PBEsol on r²SCAN geometries run on hafnium diboride [P6/mmm], Cu solute, chemical potentials bounded by the elemental phases or spontaneous vacancy formation, competing compounds not considered (remark: not checked against measurements; may not be converged with the cell's size; this route is in doubt) finished: Q_int (equilibrium, Hf-rich, from the most stable site) = 8.95 eV, Q_int (equilibrium, B-rich, from the most stable site) = 8.12 eV
RPBE on r²SCAN geometries run on TiC [Fm-3m], dissolved Pt, rich limits set by the pure elements or spontaneous vacancies, ignoring other compounds (remark: not checked against measurements) finished: Q_int (equilibrium, Ti-rich, from the most stable site) = 6.22 eV, Q_int (equilibrium, C-rich, from the most stable site) = 6.72 eV
RPBE on r²SCAN geometries run on tantalum carbide [Fm-3m], Ag solute, chemical potentials bounded by the elemental phases or spontaneous vacancy formation, competing compounds not considered (remark: not checked against measurements) finished: Q_int (equilibrium, Ta-rich, from the most stable site) = 8.46 eV, Q_int (equilibrium, C-rich, from the most stable site) = 8.87 eV
r²SCAN run on titanium diboride [P6/mmm], W solute, chemical potentials bounded by the elemental phases or spontaneous vacancy formation, competing compounds not considered (remark: not checked against measurements; may not be converged with the cell's size; this route is in doubt) finished: Q_int (equilibrium, Ti-rich, from the most stable site) = 12.67 eV, Q_int (equilibrium, B-rich, from the most stable site) = 16.03 eV